Computed values

Q: What does r2SCAN on HSE06 geometries give for Mn_Ga in wurtzite gallium mononitride [P63mc] (charge +2, spin 1, about C3v symmetry, nucleus: N with 1 Mn at 1.81 Å and 3 Ga at 2.04 Å, 1.81 Å from the atom with the most spin, mean of 4 alike)?
A: The ¹⁴N nuclear quadrupole coupling constant is 0.98 MHz and the atomic spin population (Voronoi partitioning) is -0.021 electrons.

Task: estimate the r2SCAN on HSE06 geometries result for Ge_Si–H_i in β-trisilicon tetranitride (charge 0, spin 1/2, about Cs symmetry, nucleus: N with 3 Si at 1.74 Å, 3.61 Å from the atom with the most spin) (remark: this charge is never the stable one).
Answer: ¹⁴N nuclear quadrupole coupling constant -2.28 MHz and atomic spin population (Voronoi partitioning) 0.026 electrons

Q: What does r2SCAN on HSE06 geometries give for O_N–H_i in 2H-aluminium nitride (charge +1, spin 1/2, about Cs symmetry, nucleus: N with 4 Al at 1.89 to 1.92 Å and 1 H at 2.14 Å, 2.14 Å from the atom with the most spin) (remark: this charge is never the stable one)?
A: The ¹⁴N nuclear quadrupole coupling constant is 0.20 MHz and the atomic spin population (Voronoi partitioning) is 0.052 electrons.